First-principles data

## scandium tantalum niobium oxide (Sc2TaNbO8) (Immm, #71), (001)-oriented surface, 10.3 Å film
DFT-PBE results
IP: 7.00 eV

## calcium magnesium hydride (CaMgH4) (P21/m, #11), V_Ca^0 center, 24-atom cell, from the pure elements
DFT-PBE results
formation energy: 3.31 eV